Compound & System & Theory & Result \\
\hline
gaseous BeBr⁺ & singlet, cation of: beryllium monobromide & ωB97X-D3(BJ) & Hirshfeld atomic charge of Be 0.91 e; Hirshfeld atomic charge of Br 0.09 e \\
gaseous BeCl⁺ & singlet, cation of: beryllium monochloride & ωB97X-D3(BJ) & Hirshfeld atomic charge of Be 0.98 e; Hirshfeld atomic charge of Cl 0.02 e \\